[LDA] Co1 Ni3 Si8 [P4/mmm]: lattice constant a = 3.780 Å, lattice constant c = 10.59 Å, density = 5.046 g/cm³, mean distance to the nearest neighbour = 2.294 Å, shortest distance from Si to its first shell of neighbours = 2.290 Å, longest distance from Si to its first shell of neighbours = 2.673 Å
[GGA-PBEsol] Al2 Ca1 Hf1 O6 [Imm2]: lattice constant a = 5.209 Å, lattice constant b = 7.395 Å, lattice constant c = 5.129 Å, density = 6.194 g/cm³, mean distance to the nearest neighbour = 1.933 Å
[GGA-PBEsol] Cd4 O8 Si1 Sn1 [I4̄], +0.75% uniaxial strain along [001]: lattice constant a = 7.611 Å, lattice constant c = 7.010 Å, density = 5.925 g/cm³, mean distance to the nearest neighbour = 1.917 Å, shortest distance from Si to its first shell of neighbours = 1.658 Å, longest distance from Si to its first shell of neighbours = 1.658 Å
[GGA-PBE] Co6BGe4 [P63/mmc]: lattice constant a = 5.053 Å, lattice constant c = 12.53 Å
[r²SCAN] Cu3 Ni2 [C2/m], -4.5% biaxial strain in the (001) plane: lattice constant a = 7.497 Å, lattice constant b = 3.383 Å, lattice constant c = 5.519 Å, density = 9.670 g/cm³, mean distance to the nearest neighbour = 2.386 Å, shortest distance from Cu to its first shell of neighbours = 2.393 Å
[PBE+D3(BJ)] Pt1 Se1 Te1 [P3m1], at 3 GPa: lattice constant a = 3.894 Å, lattice constant c = 4.775 Å, density = 10.64 g/cm³, mean distance to the nearest neighbour = 2.594 Å, shortest distance from Se to its first shell of neighbours = 2.572 Å, longest distance from Se to its first shell of neighbours = 2.572 Å
[r2SCAN+D3(BJ)] In2 Se1 Te1 [P3m1]: lattice constant a = 4.176 Å, lattice constant c = 17.32 Å, density = 5.538 g/cm³, mean distance to the nearest neighbour = 2.742 Å
[GGA-PBEsol] Ba2 O6 Ti1 Zr1 [P4/mmm], -1.5% uniaxial strain along [110]: lattice constant a = 4.078 Å, lattice constant c = 8.156 Å, density = 6.242 g/cm³, mean distance to the nearest neighbour = 2.167 Å, shortest distance from Ba to its first shell of neighbours = 2.824 Å, longest distance from Ba to its first shell of neighbours = 2.944 Å
[r²SCAN] O5 Ta1 V1 [P2₁/m], -3% biaxial strain in the (010) plane: lattice constant a = 3.799 Å, lattice constant b = 3.808 Å, lattice constant c = 12.03 Å, density = 5.953 g/cm³, mean distance to the nearest neighbour = 1.805 Å, shortest distance from Ta to its first shell of neighbours = 1.880 Å
[GGA-PBEsol] Cd1 Mg1 Te2 [P4̄m2], -1.2% uniaxial strain along [001]: lattice constant a = 4.605 Å, lattice constant c = 6.360 Å, density = 4.826 g/cm³, mean distance to the nearest neighbour = 2.790 Å, shortest distance from Cd to its first shell of neighbours = 2.813 Å, longest distance from Cd to its first shell of neighbours = 2.813 Å
[r2SCAN+D3(BJ)] Mo2 Re1 S8 Ta1 [P2/m], at 4.5 GPa: lattice constant a = 5.489 Å, lattice constant b = 3.178 Å, lattice constant c = 11.70 Å, density = 6.717 g/cm³, mean distance to the nearest neighbour = 2.403 Å, shortest distance from S to its first shell of neighbours = 2.391 Å
[GGA-PBEsol] Ge1 Si5 [P3m1]: lattice constant a = 3.875 Å, lattice constant c = 9.481 Å, density = 2.869 g/cm³, mean distance to the nearest neighbour = 2.361 Å, shortest distance from Ge to its first shell of neighbours = 2.385 Å, longest distance from Ge to its first shell of neighbours = 2.407 Å